First-principles data

Formula & Symmetry & Theory & Remark & Highest-frequency Γ mode without LO–TO splitting [cm-1] \\
\hline
Mg$_2$LaAs$_2$ & P-3m1 & DFT (r2SCAN) & without LO-TO splitting & 276 \\